(0001)-oriented C40 Sn2Hf surface | r2SCAN (remark: on (0001), with the saddle 0.49 eV below the gas) | H2O dissociation barrier starting from the gas-phase molecule at the r2SCAN level 0.00 eV
Hf3Ti7Ga3Sb3 (space group P-62m), (0001) surface | r2SCAN (remark: on the Ti side of (0001), with the saddle 0.77 eV below the gas) | H2O dissociation barrier starting from the gas-phase molecule at the r2SCAN level 0.00 eV
HfTiN2 (space group P4/mmm), (001) surface | r2SCAN (remark: on the TiN side of (001), with the saddle 0.57 eV below the gas) | H2O dissociation barrier starting from the gas-phase molecule at the r2SCAN level 0.00 eV
(1 0 0)-oriented A15 AlNb3 surface (space group Pm-3n) | r2SCAN (remark: on the Nb2Al side of (100), with the saddle 0.62 eV below the gas) | H2O dissociation barrier starting from the gas-phase molecule at the r2SCAN level 0.00 eV
(2 0 1)-oriented BeTi2Si2 surface (space group P4/mbm) | r2SCAN (remark: on (201), with the saddle 0.39 eV below the gas) | H2O dissociation barrier starting from the gas-phase molecule at the r2SCAN level 0.00 eV
(1 0 0)-oriented Hf2ScSb surface (space group Cmcm) | the study of a molecule's splitting in DFT (r²SCAN, on a path from the gas that only a learned potential relaxed) (remark: on (100)) | H2O dissociation barrier starting from the gas-phase molecule at the r2SCAN level 0.00 eV
(1 0 1)-oriented RhZrGe surface (space group Pnma) | r2SCAN (remark: on (101), with the saddle 0.94 eV below the gas) | H2O dissociation barrier starting from the gas-phase molecule at the r2SCAN level 0.00 eV
(1 0 3)-oriented Ta2HfC2 surface (space group Immm) | r2SCAN (remark: on (103), with the saddle 0.42 eV below the gas) | H2O dissociation barrier starting from the gas-phase molecule at the r2SCAN level 0.00 eV
(1 0 3)-oriented Fe2HoGe2 surface (space group I4/mmm) | r2SCAN (remark: on (103), with the saddle 0.14 eV below the gas) | H2O dissociation barrier starting from the gas-phase molecule at the r2SCAN level 0.00 eV
(1 0 0)-oriented Zr3ScN4 surface (space group Pm-3m) | r2SCAN (remark: on the ScZrN2 side of (100), with the saddle 0.56 eV below the gas) | H2O dissociation barrier starting from the gas-phase molecule at the r2SCAN level 0.00 eV
(2 0 -1)-oriented VCr2Te4 surface (space group C2/m) | r2SCAN (remark: on (20−1), O next to Cr, H to Te) | H2O dissociation barrier starting from the gas-phase molecule at the r2SCAN level 0.96 eV | r2SCAN E_act for H2O_ads dissociation 1.61 eV | transition-state energy E_TS for dissociative adsorption of H2O (r²SCAN) 0.96 eV | dissociative chemisorption energy of H2O with fragments on neighbouring sites at the r²SCAN level 0.62 eV
(1 1 0)-oriented InGd surface (space group P4/mmm) | r2SCAN (remark: on (110), with the saddle 0.26 eV below the gas) | H2O dissociation barrier starting from the gas-phase molecule at the r2SCAN level 0.00 eV
(1 1 0)-oriented Mo2TaTi2 surface (space group I4/mmm) | r2SCAN (remark: on (110), with the saddle 0.72 eV below the gas) | H2O dissociation barrier starting from the gas-phase molecule at the r2SCAN level 0.00 eV
YFe4Al8 (space group I4/mmm), (100) surface | r2SCAN (remark: on the YAl4 side of (100)) | H2O dissociation barrier starting from the gas-phase molecule at the r2SCAN level 0.00 eV
(1 0 0)-oriented Al3Ir4Li surface (space group I4/mmm) | r2SCAN (remark: on (100), with the saddle 0.21 eV below the gas) | H2O dissociation barrier starting from the gas-phase molecule at the r2SCAN level 0.00 eV
(1 1 0)-oriented Ta3Ge surface (space group I-4) | r2SCAN (remark: on (110), with the saddle 0.65 eV below the gas) | H2O dissociation barrier starting from the gas-phase molecule at the r2SCAN level 0.00 eV
Sc2FeIr5B2 (space group P4/mbm), (110) surface | r2SCAN (remark: on (110), with the saddle 1.17 eV below the gas) | H2O dissociation barrier starting from the gas-phase molecule at the r2SCAN level 0.00 eV
(0 1 0)-oriented Mo2Nb6Hf surface (space group C2/m) | r2SCAN (remark: on (010), with the saddle 0.71 eV below the gas) | H2O dissociation barrier starting from the gas-phase molecule at the r2SCAN level 0.00 eV
(0001)-oriented ZnAuZr surface (space group P63/mmc) | r2SCAN (remark: on (0001), with the saddle 0.56 eV below the gas) | H2O dissociation barrier starting from the gas-phase molecule at the r2SCAN level 0.00 eV
(10-10)-oriented Pb3Hf5B surface (space group P63/mcm) | r2SCAN (remark: on (10−10), with the saddle 0.51 eV below the gas) | H2O dissociation barrier starting from the gas-phase molecule at the r2SCAN level 0.00 eV
(1 1 -1)-oriented InRh2Ba2 surface (space group C2/c) | r2SCAN (remark: on (11−1), with the saddle 0.85 eV below the gas) | H2O dissociation barrier starting from the gas-phase molecule at the r2SCAN level 0.00 eV